Q: What does HSE06 give for HfZrCoNi (space group No. 38) (biaxial ε∥ = -2%, (001) plane)?
A: The electronic density of states near the Fermi level (within about 0.2 eV) is 0.575 states/eV per atom, the mean Fermi velocity ⟨vF⟩ is 3.704 10⁵ m/s, the elastic strain energy is 9.711 meV/atom and the average in-plane stress (σxx + σyy)/2 (tensile > 0) is -5.054 GPa.

Task: estimate the HSE06 result for ScW2Al4 (space group No. 139).
Answer: electronic density of states near the Fermi level (within about 0.2 eV) 0.356 states/eV per atom

Task: estimate the r²SCAN result for Ag3In (space group No. 187).
Answer: incompressibility 84 GPa

Q: What does r²SCAN+SOC give for Ti5Pd (space group No. 65)?
A: The electronic density of states near the Fermi level (within about 0.2 eV) is 1.235 states/eV per atom.

Task: estimate the r²SCAN result for ZrTaTi2Si4 (space group Pm).
Answer: electronic density of states near the Fermi level (within about 0.2 eV) 0.436 states/eV per atom

Task: estimate the r²SCAN+D3(BJ)-ATM result for Ca2ScWO6 (space group No. 12).
Answer: volume 12 Å³/atom

Task: estimate the PET-OMat-S (machine-learned potential) result for CsVS2 (space group No. 15).
Answer: volume 32 Å³/atom

Q: What does HSE06 give for Ba4AsSe2Br (space group No. 10)?
A: The mass per unit volume is 4.785 g/cm3, the avg. NN distance rNN is 3.289 Å, the unit-cell edge length a is 8.155 Å, the b lattice parameter is 4.742 Å, the lattice parameter c is 8.173 Å and the angle β between the conventional lattice vectors a and c is 108.8 deg.

Task: estimate the OFR2 result for Hf3Ni (space group No. 123).
Answer: formation energy -0.2 eV/atom

Q: What does MACE-MPA-0 (machine-learned potential) give for TiPdIn (space group Cmcm)?
A: The polycrystalline shear modulus in the Voigt-Reuss-Hill approximation is 40.07 GPa, the VRH-averaged elastic modulus E is 105.4 GPa, the polycrystalline Poisson's ratio ν (Hill average) is 0.315, the longitudinal wave velocity of the polycrystalline aggregate is 4.175 km s⁻¹, the transverse sound velocity vt of the polycrystalline aggregate is 2.168 km s⁻¹ and the Debye temperature from elastic constants is 278.4 K.

Q: What does GGA-PBEsol give for AuFeI4 (space group No. 82) (keeping the AgFeI4 lattice)?
A: The magnetization M is 0.8 μ_B/atom.

Task: estimate the SevenNet-l3i5 (machine-learned potential) result for MoIrNiZn (space group No. 119).
Answer: second-order elastic constant C44 89.06 GPa and polycrystalline Poisson's ratio ν (Hill average) 0.372

Task: estimate the HSE06 result for In2Ga2Sb3As (space group P3m1) (+3% biaxial strain in the (0001) plane).
Answer: electronic density of states near the Fermi level (within about 0.2 eV) 0.045 states/eV per atom, elastic strain energy 17.29 meV/atom and average in-plane stress (σxx + σyy)/2 (tensile > 0) 2.875 GPa

Task: estimate the r²SCAN result for Zr8TaW (space group No. 2).
Answer: volume 22 Å³/atom

Q: What does OFR2 give for WNbCN (space group No. 51) (keeping the TaNbCN lattice)?
A: The electronic density of states near the Fermi level (within about 0.2 eV) is 0.270 states/eV per atom.

Task: estimate the r²SCAN result for LuInTe2 (space group R3m) (remark: without LO-TO splitting).
Answer: maximum zone-center phonon frequency (no LO-TO splitting) 141 cm-1